DFT-r2SCAN gives a V2H contact to α-Ga2O3 (0001) a γ_int of -2.05 J/m^2.

DFT-r2SCAN gives VPd2 on GaN(10-10) a γ_int of 1.53 J/m^2.

DFT-r2SCAN gives a Pt3In contact to InAs (110) a γ_int of 0.53 J/m^2.

DFT-r2SCAN gives a LuSi contact to Si (001), with interfacial Se a γ_int of 0.84 J/m^2.

DFT-r2SCAN predicts that a TiSi contact to Si (110), with interfacial P has a γ_int of 1.20 J/m^2.

DFT-r2SCAN gives an YSe contact to 4H-SiC (000-1) a γ_int of 1.76 J/m^2.

DFT-r2SCAN gives a VCoSi contact to 3C-SiC (110) a γ_int of 3.08 J/m^2.

DFT-r2SCAN gives a ScB2 contact to InGaP2 (001) a γ_int of 0.51 J/m^2.